Computed values

When a T-phase (P42/nmc) ZrO₂ (001) film with 6 layers of metal ions and vacuum on both sides (HF adsorbed on both surfaces at 2 per 26 Å² each, indexed to lattice parameters 3.6, 3.6 and 5.2 Å) is calculated with r2SCAN+rVV10 (remark: not checked against measurements; the bare film is only metastable; it may have no barrier to the lower form; sensitive to the arrangement of H; only metastable), the IP − IP_bare (each from the bulk valence band edge and averaged over both faces) is -0.06 eV.